- GaOs2W in #123: DFT (PBEsol) elastic Debye temperature 351.7 K
- Al3GaRu2 in #5: DFT (r2SCAN) elastic Debye temperature 548.4 K
- Al2AsGa3N4 in #8: SevenNet-0 (machine-learned potential) elastic Debye temperature 453.9 K
- AuIn3Sr4 in #25: DFT (r2SCAN) elastic Debye temperature 174.5 K